DFT results

| formula | space group | system | method | remark | result |
|---|---|---|---|---|---|
| rutile-type WO2 | - | -3% isotropic strain within the (110) plane | r²SCAN+SOC | - | DOS near EF (about ±0.2 eV) 0.197 states/eV per atom |
| FeCoNi | I4mm, #107 | biaxially strained by +2% in the (100) plane, cell otherwise fixed | PBEsol | - | DOS near EF (about ±0.2 eV) 1.133 states/eV per atom; average electron speed at the Fermi level 2.575 10⁵ m/s; spin polarisation near the Fermi level -70.17 %; largest atomic spin magnetic moment 2.645 μ_B |
| CoVSe4 | Cmmm, #65 | under 2.5 GPa pressure | LDA | - | DOS near EF (about ±0.2 eV) 0.758 states/eV per atom |
| HfWN2 | P-6m2, #187 | +3% isotropic strain within the (0001) plane | PBEsol | - | DOS near EF (about ±0.2 eV) 0.423 states/eV per atom; average electron speed at the Fermi level 3.460 10⁵ m/s; E(ε) − E(0) 29.16 meV/atom; mean biaxial stress (tension positive) 14.23 GPa |
| Sn2P | I41/amd | +2.25% biaxial strain in the (001) plane, other dimensions held | PBE | - | DOS near EF (about ±0.2 eV) 0.426 states/eV per atom; E(ε) − E(0) 9.727 meV/atom; mean biaxial stress (tension positive) 2.620 GPa |
| RuNi | Pm-3m | - | WC | - | DOS near EF (about ±0.2 eV) 1.146 states/eV per atom; average electron speed at the Fermi level 4.186 10⁵ m/s |
| rock-salt NbC | - | - | rev-vdW-DF2 | - | DOS near EF (about ±0.2 eV) 0.370 states/eV per atom; average electron speed at the Fermi level 8.024 10⁵ m/s |
| HgSbS2 | P3m1, #156 | at the lattice parameters of HgSbSe2 | PBE+rVV10L | doubtful | DOS near EF (about ±0.2 eV) 0.745 states/eV per atom; average electron speed at the Fermi level 1.945 10⁵ m/s |